Within LDA, LaLu3S4F4 (No. 44) (remark: doubtful: it includes the strain energy of another functional's geometry) is found to have an E_f of -3.09 eV per atom.

HfIrAuIn (No. 216) was studied in rMS-RPBEl, where its E_f equals -0.46 eV per atom.

Within r²SCAN, La2NiPd (No. 123) is found to have an E_f of -0.47 eV per atom.

Pd5Zn (No. 65) was studied in r2SCAN+SOC, where its E_f equals -0.25 eV per atom.